Pd7Cu in Fm-3m
functional: PBEsol+DMFT
largest persistent d-electron local moment in the paramagnet: 0.119 μ_B
largest equal-time local magnetic moment of any d shell: 0.708 μ_B
mass enhancement factor: 1.207

monoclinic CoPt₂Ni in No. 12
functional: PBEsol+DMFT
largest persistent d-electron local moment in the paramagnet: 1.637 μ_B
largest equal-time local magnetic moment of any d shell: 1.917 μ_B
mass enhancement factor: 3.742

tetragonal BaNiPF in No. 129, -0.8% biaxial strain parallel to (001)
functional: PBEsol+DMFT
largest persistent d-electron local moment in the paramagnet: 0.036 μ_B
largest equal-time local magnetic moment of any d shell: 0.917 μ_B
mass enhancement factor: 1.115

tetragonal TiZn₂Sb in No. 119
functional: PBEsol+DMFT
largest persistent d-electron local moment in the paramagnet: 0.266 μ_B
largest equal-time local magnetic moment of any d shell: 1.760 μ_B
mass enhancement factor: 1.227

cubic Rh in No. 225
functional: PBEsol+DMFT
largest persistent d-electron local moment in the paramagnet: 0.136 μ_B
largest equal-time local magnetic moment of any d shell: 1.326 μ_B
mass enhancement factor: 1.224

ZrTiCl5F in I4mm
functional: PBEsol+DMFT
remark: not the ground state
largest persistent d-electron local moment in the paramagnet: 1.920 μ_B
largest equal-time local magnetic moment of any d shell: 2.072 μ_B

Mn8C3N in C2/m
functional: PBEsol+DMFT
largest persistent d-electron local moment in the paramagnet: 2.495 μ_B
largest equal-time local magnetic moment of any d shell: 3.015 μ_B

tetragonal ZrNbP in No. 139
functional: PBEsol+DMFT
largest persistent d-electron local moment in the paramagnet: 0.000 μ_B
largest equal-time local magnetic moment of any d shell: 1.685 μ_B
mass enhancement factor: 1.034

monoclinic ordered Hf₀.₂₅Zr₀.₅Ti₀.₂₅O₂ in No. 6, +2% biaxial strain parallel to (001)
functional: PBEsol+DMFT
largest persistent d-electron local moment in the paramagnet: 0.000 μ_B
largest equal-time local magnetic moment of any d shell: 1.177 μ_B

tetragonal HfTi₂Li₃ in No. 123
functional: PBEsol+DMFT
largest persistent d-electron local moment in the paramagnet: 0.871 μ_B
largest equal-time local magnetic moment of any d shell: 1.922 μ_B
mass enhancement factor: 1.694

rhombohedral MnFe₂Ni in No. 166
functional: PBEsol+DMFT
largest persistent d-electron local moment in the paramagnet: 2.981 μ_B
largest equal-time local magnetic moment of any d shell: 3.327 μ_B

tetragonal Hf₃VC₄ in No. 139, in the unit cell of Hf₃TaC₄
functional: PBEsol+DMFT
largest persistent d-electron local moment in the paramagnet: 0.285 μ_B
largest equal-time local magnetic moment of any d shell: 1.771 μ_B
mass enhancement factor: 1.173

CsLiMnTe2 in I-4m2, -0.8% biaxial strain in the (001) plane
functional: PBEsol+DMFT
remark: not the ground state
largest persistent d-electron local moment in the paramagnet: 4.810 μ_B
largest equal-time local magnetic moment of any d shell: 4.830 μ_B

orthorhombic Mo₂Al₃ in No. 43, in the unit cell of Nb₂Al₃
functional: PBEsol+DMFT
largest persistent d-electron local moment in the paramagnet: 0.268 μ_B
largest equal-time local magnetic moment of any d shell: 1.821 μ_B
mass enhancement factor: 1.208

tetragonal Ti₄NbCo in No. 123, +6.75% shear deformation between [001] and [100]
functional: PBEsol+DMFT
largest persistent d-electron local moment in the paramagnet: 0.305 μ_B
largest equal-time local magnetic moment of any d shell: 1.778 μ_B
mass enhancement factor: 1.256

tetragonal Sc₂NiTl in No. 123
functional: PBEsol+DMFT
largest persistent d-electron local moment in the paramagnet: 0.074 μ_B
largest equal-time local magnetic moment of any d shell: 1.013 μ_B
mass enhancement factor: 1.101